Ti3AlC2 MAX phase, carbon-site germanium (Ge(C)), substituted fraction x = 1/16; PBEsol; ΔE_sub: 3.82 eV
CoNi3Al4 (Pmmm), Cd substituting for Al (next to 4 Co and 4 Ni), 1 in 16; HSE06; DOS near EF (about ±0.4 eV): 0.326 states/eV per atom
LiBa2AlS4 (No. 11), (100) facet, thickness t = 13.7 Å; r2SCAN; EA: 3.08 eV
Hf2TiRh3 (P4/mmm); OFR2; DOS near EF (about ±0.2 eV): 0.970 states/eV per atom